Computed values

With r²SCAN+rVV10//rev-vdW-DF2, we obtain for Ir(MeCp)(chd) adsorbed on Ir(211) precovered with 7.7 NH per nm² (1.82 nm² cell, chd: 1,3-cyclohexadiene) (remark: the same calculation in rev-vdW-DF2 missed its lab check on clean surfaces; an adsorbate's ring lies on the surface, and has nearly left its metal) an energy of adsorption (negative = exothermic) of -2.34 eV.
Calculations on GaEt3 adsorbed on Si(110), with one H on each top Si atom (coverage 0.80 × 10¹⁴ cm⁻², molecular state) with r²SCAN+rVV10 (remark: not checked against measurements) yield an adsorption energy, defined as E(adsorbate/surface) − E(surface) − E(free adsorbate) of -0.58 eV.